Calculated properties

| formula | case | theory | remark | result |
|---|---|---|---|---|
| gaseous W(OMe)3 | name: trimethoxotungsten | ωB97X-D3(BJ) | - | shortest W-O distance (center to ligand) 1.830 Å; longest W-O distance (center to ligand) 1.878 Å; smallest O-W-O angle 108 degrees; largest O-W-O angle 144 degrees |
| non-crystalline In-Ga oxide of metal composition In:Ga = 3:1 | O atom (bonded to 4 In; 3.65 Å from the defect) at an O vacancy (charge +2; the missing O was bonded to 3 In and 1 Ga; nearest metals Ga at 1.9 Å, In at 2.3 Å, In at 2.5 Å, In at 2.5 Å and In at 3.4 Å) | r²SCAN | such values missed their lab check; a learned potential made the glass; includes a lasting rearrangement of the glass | quadrupole coupling C_Q of ¹⁷O 1.60 MHz; field-gradient asymmetry η 0.55 |